| Formula | Space group | System | Functional | Remark | Computed band gap [eV] | expt. |
|---|---|---|---|---|---|---|
| strontium hafnium oxide | #160 | - | B3LYP | - | 5.74 | SrHfO3 (cubic perovskite, Pm-3m): band gap 6.1 eV |
| Li2SO | #186 | - | PBE | - | 0.00 | - |
| InB5N5P | #38 | - | PBE+D3(BJ) | - | 0.00 | - |
| GaB5N4P2 | #38 | - | r2SCAN+D3(BJ) | - | 1.22 | - |
| Sn2S2SeTe | #156 | - | PBE | - | 0.00 | - |
| Nb3WC4 | #221 | - | LAK | - | 0.00 | - |
| strontium aluminum tantalate | #123 | uniaxial [100] strain of -1% | PBE | - | 1.11 | - |
| R-diniobium pentoxide | - | +2% biaxial (001) strain at constant perpendicular cell length | WC | doubtful: the result may owe much to the strain of another method's geometry | 2.33 | Nb2O5 (phase not stated): band gap 3.4 eV (n-type) |